First-principles data

Task: estimate the HSE06 on r²SCAN geometries result for a Ga atom (bonded to 5 O at 1.89 to 2.00 Å) in am-Ga2O3 (defect-free, quenched sample 8) (remark: such values missed their lab check; a learned potential made the glass).
Answer: quadrupole coupling C_Q of ⁷¹Ga -16.9 MHz

Q: What does TASK give for an As vacancy near the interface of pseudomorphic In0.5Ga0.5As on InP(001) (9.6 Å into the In0.5Ga0.5As from interface 2, at a site bonded to 2 Ga + 2 In) (remark: one site in one model; the same calculation in HSE06 missed its lab check)?
A: The effective correlation energy U (charge +2) is -0.52 eV and the effective correlation energy U (charge +1) is 1.46 eV.

Q: What does LAK with a full core hole on r²SCAN geometries give for an O atom (neighbours Ga at 1.82 Å (which has 4 O), Ga at 1.87 Å (5 O), Ga at 2.03 Å (5 O); 2.81 Å from the defect) at an O vacancy (charge 0; the missing O was bonded to 1 In and 2 Ga; nearest metals Ga at 1.8 Å, In at 1.8 Å, Ga at 2.6 Å, Ga at 3.3 Å and Ga at 3.3 Å) in amorphous InGaZnO_x (In/Ga/Zn molar ratio 1/4/1) (1 eV broadening, energy scale calibrated to ZnO's measured peak) (remark: not checked against measurements; a learned potential made the glass)?
A: The peak cross-section of the O K-edge absorption (1st of 4 peaks) is 1.05 Mb, the peak cross-section of the O K-edge absorption (2nd of 4 peaks) is 1.05 Mb, the peak cross-section of the O K-edge absorption (3rd of 4 peaks) is 0.70 Mb and the peak cross-section of the O K-edge absorption (4th of 4 peaks) is 0.34 Mb.

Task: estimate the rev-vdW-DF2 result for the band of the antisymmetric Mo-F stretch of F bonded to Ir and Mo (one mode per cell) at the reacting site after the step MoF6 → MoF5* + F* on clean Ir(111) (1.0 nm² cell) (remark: not checked against measurements; the product may have lower forms).
Answer: infrared intensity (per cell, field normal to the surface) 0.0 km/mol